Calculated properties

At the PBEsol+DMFT level, a neutral O monovacancy in Sc₂Ti₂Sn₂O [I4/mmm] (35-atom host supercell) shows a largest paramagnetic-state d-shell local moment at long times of 0.401 Bohr magnetons and a maximum equal-time d-shell moment of 1.693 Bohr magnetons. According to PBEsol+DMFT, neutral antisite Ga on the Cr sublattice in La₂CrGa₆ [Fm-3m] (36-atom host supercell) (remark: not the ground state) has a largest paramagnetic-state d-shell local moment at long times of 2.311 Bohr magnetons and a maximum equal-time d-shell moment of 2.890 Bohr magnetons. According to PBEsol+DMFT, Pd substituting for Ni in NiWO4 [P2/c] (25% Pd) (remark: not the ground state) has a largest paramagnetic-state d-shell local moment at long times of 1.862 Bohr magnetons and a maximum equal-time d-shell moment of 1.903 Bohr magnetons. According to PBEsol+DMFT, the (10-10) surface of Ti3IrCo2 [P-3m1] (7.3 Å film) has a largest paramagnetic-state d-shell local moment at long times of 0.426 Bohr magnetons, a maximum equal-time d-shell moment of 1.645 Bohr magnetons and a mass enhancement factor of 1.308. At the PBEsol+DMFT level, Co₂PtNi₂ [C2/m] shows a largest paramagnetic-state d-shell local moment at long times of 1.103 Bohr magnetons, a maximum equal-time d-shell moment of 1.720 Bohr magnetons and a mass enhancement factor of 2.491. At the PBEsol+DMFT level, Pd₂NiAu(110) [P4/mmm] (t_film = 7.9 Å) shows a largest paramagnetic-state d-shell local moment at long times of 0.917 Bohr magnetons and a maximum equal-time d-shell moment of 1.063 Bohr magnetons. At the PBEsol+DMFT level, ZrMo6P4 [P-6m2] shows a largest paramagnetic-state d-shell local moment at long times of 0.129 Bohr magnetons, a maximum equal-time d-shell moment of 1.757 Bohr magnetons and a mass enhancement factor of 1.105. According to PBEsol+DMFT, a Mg substitutional on Mo in vanadyl molybdate [P4/n] (1 of 4 replaced) has a largest paramagnetic-state d-shell local moment at long times of 0.010 Bohr magnetons and a maximum equal-time d-shell moment of 1.479 Bohr magnetons.